Computed values

With r2SCAN meta-GGA, we obtain for MgPtAl$_{3}$ [P2$_{1}$/m, monoclinic] a perceptual lightness L* of 84, an a* of 2, a CIELAB b* of -1 and a chroma (C*$_{ab}$) of 2.
Calculations on TaTe$_{2}$ [Pnma, orthorhombic] with r2SCAN+rVV10 yield a perceptual lightness L* of 66, an a* of 6, a CIELAB b* of 2 and a chroma (C*$_{ab}$) of 6.
With r2SCAN meta-GGA, we obtain for BaAu4Ge3 [P4/mmm] a perceptual lightness L* of 78, an a* of 1, a CIELAB b* of -2 and a chroma (C*$_{ab}$) of 2.
With r2SCAN meta-GGA, we obtain for CaCu$_{6}$Au$_{6}$ [Immm, orthorhombic] a perceptual lightness L* of 83, an a* of 3, a CIELAB b* of 9 and a chroma (C*$_{ab}$) of 10.
With r2SCAN meta-GGA, we obtain for PdPtAgB [R3m, rhombohedral] a perceptual lightness L* of 78, an a* of 4, a CIELAB b* of 12 and a chroma (C*$_{ab}$) of 12.
With r2SCAN meta-GGA, we obtain for YbAl$_{2}$Si$_{2}$O$_{8}$ [P$\bar{3}$c1, trigonal] a perceptual lightness L* of 33, an a* of 0.00, a CIELAB b* of -5 and a chroma (C*$_{ab}$) of 5.
With r2SCAN meta-GGA, we obtain for NiRh$_{2}$Ir$_{2}$ [Immm, orthorhombic] a perceptual lightness L* of 91, an a* of -1, a CIELAB b* of 2 and a chroma (C*$_{ab}$) of 2.
With r2SCAN meta-GGA, we obtain for AuGeP$_{2}$ [I$\bar{4}$2d, tetragonal] a perceptual lightness L* of 64, an a* of 1, a CIELAB b* of 1 and a chroma (C*$_{ab}$) of 1.
Calculations on MgZn2-type LuOs$_{2}$ with r2SCAN meta-GGA yield a perceptual lightness L* of 83, an a* of 1, a CIELAB b* of 4 and a chroma (C*$_{ab}$) of 4.
Calculations on Sc$_{2}$HfNi [Cmcm, orthorhombic] with r2SCAN meta-GGA yield a perceptual lightness L* of 77, an a* of 0.00, a CIELAB b* of 0.00 and a chroma (C*$_{ab}$) of 0.00.
With r2SCAN meta-GGA, we obtain for WRhPt$_{2}$ [Pmmn, orthorhombic] a perceptual lightness L* of 84, an a* of -1, a CIELAB b* of -1 and a chroma (C*$_{ab}$) of 1.
With r2SCAN meta-GGA, we obtain for BaZnAlSi$_{2}$ [I$\bar{4}$m2, tetragonal] a perceptual lightness L* of 79, an a* of -1, a CIELAB b* of -1 and a chroma (C*$_{ab}$) of 1.
Calculations on TiAl$_{28}$ [I$\bar{4}$3m, cubic] with r2SCAN meta-GGA yield a perceptual lightness L* of 95, an a* of 0.00, a CIELAB b* of -1 and a chroma (C*$_{ab}$) of 1.
With r2SCAN meta-GGA, we obtain for Ca2CuSn [P4/mmm] a perceptual lightness L* of 81, an a* of 3, a CIELAB b* of 12 and a chroma (C*$_{ab}$) of 12.
With r2SCAN meta-GGA, we obtain for La$_{2}$Ni$_{5}$Zn$_{5}$ [Pmmm, orthorhombic] a perceptual lightness L* of 77, an a* of 3, a CIELAB b* of 1 and a chroma (C*$_{ab}$) of 4.
Calculations on MgPd$_{2}$Zn$_{2}$ [P4/mbm, tetragonal] with r2SCAN meta-GGA yield a perceptual lightness L* of 80, an a* of -2, a CIELAB b* of 2 and a chroma (C*$_{ab}$) of 3.
With r2SCAN meta-GGA, we obtain for La2Ir3Ge5 [Ibam] a perceptual lightness L* of 72, an a* of 0.00, a CIELAB b* of 0.00 and a chroma (C*$_{ab}$) of 0.00.
With r2SCAN meta-GGA, we obtain for ZrTa$_{2}$B$_{6}$ [P6/mmm, hexagonal] a perceptual lightness L* of 83, an a* of 1, a CIELAB b* of 13 and a chroma (C*$_{ab}$) of 13.
Calculations on Ca$_{5}$Ag$_{2}$In [I4/mcm, tetragonal] with r2SCAN meta-GGA yield a perceptual lightness L* of 86, an a* of 0.00, a CIELAB b* of 1 and a chroma (C*$_{ab}$) of 1.
Calculations on PrZnGa [P6$_{3}$/mmc, hexagonal] with r2SCAN meta-GGA yield a perceptual lightness L* of 71, an a* of 2, a CIELAB b* of 6 and a chroma (C*$_{ab}$) of 6.
With r2SCAN meta-GGA, we obtain for Nb$_{2}$Ga$_{3}$Ge [C2/m, monoclinic] a perceptual lightness L* of 78, an a* of 0.00, a CIELAB b* of -1 and a chroma (C*$_{ab}$) of 1.
Calculations on ZrPtAl [P$\bar{6}$2c, hexagonal] with r2SCAN meta-GGA yield a perceptual lightness L* of 81, an a* of -4, a CIELAB b* of 6 and a chroma (C*$_{ab}$) of 7.
With r2SCAN meta-GGA, we obtain for TaVMo$_{6}$ [Cmmm, orthorhombic] a perceptual lightness L* of 81, an a* of 1, a CIELAB b* of 0.00 and a chroma (C*$_{ab}$) of 1.
Calculations on Ca$_{2}$Au$_{7}$Al$_{12}$ [P$\bar{3}$, trigonal] with r2SCAN meta-GGA yield a perceptual lightness L* of 80, an a* of 4, a CIELAB b* of 0.00 and a chroma (C*$_{ab}$) of 4.
With r2SCAN meta-GGA, we obtain for AgAu$_{7}$Ga$_{2}$ [I4/mmm, tetragonal] a perceptual lightness L* of 93, an a* of -3, a CIELAB b* of 19 and a chroma (C*$_{ab}$) of 19.
With r2SCAN meta-GGA, we obtain for ErPtZn [Pnma, orthorhombic] a perceptual lightness L* of 77, an a* of 2, a CIELAB b* of 3 and a chroma (C*$_{ab}$) of 4.
Calculations on Sr$_{2}$Cu$_{3}$Ge$_{5}$ [Ibam, orthorhombic] with r2SCAN meta-GGA yield a perceptual lightness L* of 77, an a* of 0.00, a CIELAB b* of 1 and a chroma (C*$_{ab}$) of 1.
Calculations on Y3Ni2Zn [P4/mmm] with r2SCAN meta-GGA yield a perceptual lightness L* of 71, an a* of 0.00, a CIELAB b* of 3 and a chroma (C*$_{ab}$) of 3.
Calculations on Mg$_{5}$Sn$_{2}$ [Ibam, orthorhombic] with r2SCAN meta-GGA yield a perceptual lightness L* of 87, an a* of -1, a CIELAB b* of -1 and a chroma (C*$_{ab}$) of 1.
Calculations on Sc$_{3}$ZrAg$_{2}$ [P4/mmm, tetragonal] with r2SCAN meta-GGA yield a perceptual lightness L* of 76, an a* of 5, a CIELAB b* of 4 and a chroma (C*$_{ab}$) of 7.
Calculations on Sc$_{3}$Pt$_{2}$AuIn$_{3}$ [P$\bar{6}$2m, hexagonal] with r2SCAN meta-GGA yield a perceptual lightness L* of 80, an a* of -1, a CIELAB b* of 10 and a chroma (C*$_{ab}$) of 10.
Calculations on Ag5Au2Zn5 [C2/m] with r2SCAN meta-GGA yield a perceptual lightness L* of 89, an a* of 5, a CIELAB b* of 12 and a chroma (C*$_{ab}$) of 13.